Computed values

When *Al(CH3)Br → *Al(CH3) + *Br over Mo(110) is calculated with harmonic transition-state theory on rev-vdW-DF2 (remark: this method missed its lab check on barriers), the log10 of the reverse rate coefficient in s⁻¹ per surface site at 300 °C, for unit coverages of the reacting species is 9.5.